Compound  Case  Theory  Remark  Result
CH₃CH(CH₃)NH₂* → CH₃CH(CH₃)NH* + H* on Ni/Si-terminated NiSi(111)  -  RPBE//rev-vdW-DF2  -  E_TS − E_IS, with the adsorbed reactant as initial state 0.87 eV; transition-state energy referenced to the vapor-phase reactant 0.08 eV
Ga-site Hf with added H close to the a-HfO₂/a-InGa₃Zn₂O₈ interface  at a depth of 2.8 Å in amorphous InGa₃Zn₂O₈ from interface 1  DFT-HSE06  one site in one model; includes a wider rearrangement of the stack; not checked against measurements  H dissociation energy to interstitial H 4.9 Å into a-InGa₃Zn₂O₈, E_F at the VBM of a-InGa₃Zn₂O₈ 0.06 eV; E_b(H) referenced to H interstitial 4.9 Å inside a-InGa₃Zn₂O₈, bound > 0, E_F = midgap of a-InGa₃Zn₂O₈ 0.06 eV; E_bind (> 0 if bound) relative to interstitial H 4.9 Å into amorphous InGa₃Zn₂O₈, E_F at CBM (a-InGa₃Zn₂O₈) 0.06 eV
Rh monomer at an A step (square microfacet) on Cu(111)  -  RPBE  the same calculation in r2SCAN+rVV10 missed its lab check on metal adatoms; the adatom is metastable, as it's lower once it enters or rearranges the surface  adatom adsorption energy at the lower step edge, referenced to the isolated atom (negative if bound) -4.054 eV
bare Ge(100), with buckled dimers (p(2×2))  C atom (bonded to H, N and C; one of 2 alike) of intact adsorbed pyridine, coverage 0.78 per nm²  HSE06 ΔSCF on r2SCAN+rVV10 geometries  not checked against measurements; less sure, as electrons probably drifted into a level that the hole pulls down  core-level C 1s binding-energy shift (relative to C bonded to H, N and C in gaseous pyridine) -0.59 eV